| formula | system | theory | remark | result |
|---|---|---|---|---|
| gas-phase ion-pair formation e⁻ + V(OiPr)3 → V(OiPr)2⁻ + OiPr⁺ (rearranged) + e⁻ | - | ωB97M-V//ωB97X-D3(BJ) | not checked against measurements | thermochemical threshold energy at 0 K 8.63 eV |
| the gas-phase dissociative ionization e⁻ + GeCl2(PH3) → GeCl2 + PH3⁺ + 2 e⁻ | - | r²SCAN-D4//ωB97X-D3(BJ) | not checked against measurements | thermochemical threshold energy at 0 K 10.13 eV |
| the gas-phase reaction Al(CH3)3 + Si(OCH3)(OSiH3)3 → Al(OSi(OSiH3)3)(CH3)2 + C2H6 | second reactant: a molecular model of a methoxy group; surface modeled: silica | ωB97X-D3(BJ) | the new group bends back onto the metal, which a surface may not allow | reaction entropy at 298 K and 1 bar -63.8 J/(mol K); zero-point contribution to the reaction enthalpy 10.4 kJ/mol |
| M-phase (P21/c) Hf0.5Zr0.5O2 (-111) film with 6 layers of metal ions and vacuum on both sides | Hf and Zr in alternate planes, bare, doped with 1 Ti for Hf per 44 Å² cell, dopants in the second cation layer | r²SCAN+rVV10 | not checked against measurements; the k-mesh can miss a band edge | ionisation energy (face near the dopants) 6.85 eV; ionisation energy (far face) 6.80 eV; electron affinity (face near the dopants) 3.77 eV; electron affinity (far face) 3.72 eV; calculated band gap (counting any surface states) 3.1 eV |
| NMe3 adsorbed on TiN(111), with a full layer of NH in the places of the next N | molecular adsorption, coverage 1.08 nm⁻² | r²SCAN+rVV10 | an idealized termination | net Bader charge on the adsorbate 0.03 e; work function change on adsorption -0.32 eV |
| PH3 on an a-HfO2 surface with an OH density of 6.7 nm⁻² | molecular adsorption, coverage 0.84 nm⁻² | r²SCAN+rVV10 | not checked against measurements; one small patch, and a learned potential made the glass | adsorption energy (negative if bound) -0.59 eV |
| argutite (germanium oxide) | V_Ge, charge 0, spin 1, about Cs symmetry, nucleus: Ge with 6 O at 1.73 to 2.17 Å, 2.96 Å from the atom with the most spin | r²SCAN on HSE06 geometries | a lower, rearranged state exists; the state is in doubt; the ground state is unsure | quadrupole coupling eQVzz/h of ⁷³Ge 51.3 MHz; net spin on the atom (in its Voronoi cell) 0.006 electrons |
| perovskite BaTiO3:Ca (5 Ca_Ba per 8 f.u.) | 1 SQS, SG Pmm2, stress = 0, pseudocubic a ≤ b ≤ c | LDA | not checked against measurements; the perovskite cell's tilts and polarity may come from its cation order; includes local shifts around the defects | mean polar displacement of Ti along a 0.000 Å; mean polar displacement of Ti along b 0.000 Å; mean polar displacement of Ti along c 0.168 Å |
| Ru(0001) (clean) vs. a-HfO2 (6.7 OH nm⁻²) | initial uptake of tetrakis(dimethylamido)hafnium after the inhibitor benzaldehyde (100 Pa; a layer with a one-molecule gap in each cell wherever it stays), under 10 Pa of precursor | transition-state theory on rev-vdW-DF2//r²SCAN+rVV10 (no better than guessing on published processes) | this method missed its lab check on sticking probabilities; first steps on ideal surfaces, not a film's selectivity; one patch of a glass that a learned potential made; the limits are for a further step that takes 1 s or no time; this approach missed its lab check on selectivity; uptake on Ru(0001) is rough | lower limit of log10 of the uptake rate on Ru(0001) over that on HfO2 (150 °C) -3.9; lower limit of log10 of the uptake rate on Ru(0001) over that on HfO2 (250 °C) -7.7; lower limit of log10 of the uptake rate on Ru(0001) over that on HfO2 (350 °C) -9.5; upper limit of log10 of the uptake rate on Ru(0001) over that on HfO2 (150 °C) -2.4; upper limit of log10 of the uptake rate on Ru(0001) over that on HfO2 (250 °C) -4.0; upper limit of log10 of the uptake rate on Ru(0001) over that on HfO2 (350 °C) -4.8 |
| reaction HCl* + O* → OH* + Cl* on Ni/Si-terminated NiSi(010) (axes b < a < c) | - | harmonic transition-state theory on optB88-vdW//rev-vdW-DF2 | the same calculation in rev-vdW-DF2 missed its lab check on barriers | log10 of the forward rate constant in s⁻¹ (200 °C, per site at unit coverages) 11.7; log10 of the forward rate constant in s⁻¹ (300 °C, per site at unit coverages) 11.6; log10 of the forward rate constant in s⁻¹ (400 °C, per site at unit coverages) 11.5; log10 of the backward rate constant in s⁻¹ (300 °C, per site at unit coverages) 4.2 |
| the gas-phase dissociative electron attachment e⁻ + BeS → Be + S⁻ | - | PBE0-D3(BJ)//ωB97X-D3(BJ) | not checked against measurements | thermochemical threshold energy at 0 K 1.32 eV |
| polar orthorhombic (Pca21) Hf0.5Zr0.5O2 with Sc on 6.25% of the cation sites and compensating vacancies on 1.56% of the O sites | (111) film at +3% biaxial strain, one quasi-random Hf15Zr15Sc2O63 cell, uniform polarization reversal through the tetragonal structure | r²SCAN | the same calculation in r2SCAN+rVV10 missed its lab check; real films switch at far lower fields | intrinsic coercive field from the path's steepest slope (forward) 5.0 MV/cm; intrinsic coercive field from the path's steepest slope (backward) 3.3 MV/cm |